* RhVO4 [Cmmm]: DFT (r2SCAN) N_4d(E_F) of Rh in states/(eV·Rh atom) 0.68, N_3d(E_F) of V in states/(eV·V atom) 0.88, N_2p(E_F) of O in states/(eV·O atom) 0.19
* AcPuO₄(OH)₂ [P-1, no. 2]: r2SCAN+U electron occupation of the 5f subshell per plutonium atom 4.8, DOS-weighted average of E − E_VBM over occupied Pu 5f states -1.63 eV, electron occupation of the 2p subshell per oxygen atom 4.5, DOS-weighted average of E − E_VBM over occupied O 2p states -2.09 eV, electron occupation of the 1s subshell per hydrogen atom 0.3, DOS-weighted average of E − E_VBM over occupied H 1s states -5.01 eV
* CaTiN₂ [P4/nmm, no. 129]: DFT (r2SCAN) calculated direct gap E_g^dir 1.18 eV
* SrCuScSe₃ [Cmcm, no. 63]: DFT (r2SCAN) energy offset between the first and second valence bands 0.04 eV
* sodium aluminium diphosphate [P2₁/c, no. 14]: DFT (r2SCAN) avg. Bader vol. (Na) 8.6 Å^3, avg. Bader vol. (Al) 3.2 Å^3, avg. Bader vol. (P) 2.7 Å^3, avg. Bader vol. (O) 14.7 Å^3
* BaSnS₃ [Cmcm, no. 63]: r2SCAN+rVV10 ⟨q_Bader⟩(Ba) 1.47 e, ⟨q_Bader⟩(Sn) 1.68 e, ⟨q_Bader⟩(S) -1.05 e
* Tl₂AcNpSe₄ [P2/m, no. 10]: r2SCAN+rVV10 avg. Bader vol. (Tl) 32.3 Å^3, avg. Bader vol. (Ac) 25.6 Å^3, avg. Bader vol. (Np) 22.8 Å^3, avg. Bader vol. (Se) 35.7 Å^3
* C₂₂H₃₆MnN₆O₁₂ [P-1, no. 2]: r2SCAN+rVV10 average volume per atom 8 Å³/atom